{"compound": "InNbC2", "space_group": "P3m1", "system": "P3m1 order with 38% unlike pairs", "method": "MACE-MPA-0 (machine-learned potential)", "ΔEf [eV/atom]": 0.55}
{"compound": "2H-tungsten ditelluride", "space_group": "P6₃/mmc, #194", "method": "WC", "remark": "doubtful: it includes the strain energy of another functional's geometry", "ΔEf [eV/atom]": -0.07, "experimental value": "WTe2 (Pmn21): formation enthalpy = -38 kJ/mol (single crystal, 298.15 K, fluorine combustion calorimetry)"}
{"compound": "orthorhombic magnesium zirconium hydride MgZrH₃", "space_group": "Cmcm, #63", "method": "SCAN", "remark": "doubtful: it includes the strain energy of another functional's geometry", "ΔEf [eV/atom]": -0.29}
{"compound": "InNbO4", "space_group": "Cmmm", "method": "r²SCAN", "remark": "doubtful: it includes the strain energy of another functional's geometry", "ΔEf [eV/atom]": -2.50}